crystal  symmetry  method  energy of mixing ΔE_mix (reference states: Al2O3 and Ga2O3, both in space group R3m) [meV/atom]
Al3GaO6  Pm  MACE-MPA-0+D3(BJ) (machine-learned potential)  -23.16